Computed values

Formula; Space group; System; Method; Remark; Result
PdTl2Br2Cl4 (100); No. 139; 10.4 Å thick; DFT-r2SCAN; -; ionization energy 7.2 eV
In8Te2Se3S3; -; As substituting for Se (site 3 of 3) in a sheet, 1 in 6; DFT (LDA); doubtful; workfunction 5.6 eV
TiCo4Pt; F-43m; -; PBEsol+DMFT; -; "maximum long-time d-shell magnetic moment in the paramagnetic phase 0.712 Bohr magnetons; largest unscreened (instantaneous) d-shell local moment 1.609 Bohr magnetons"
ScNi4Cu; No. 216; neutral V_Sc, 24-atom cell, μi = μi(pure element); DFT (LDA); doubtful: it includes the strain energy of another functional's geometry; defect formation enthalpy ΔHf 5.9 eV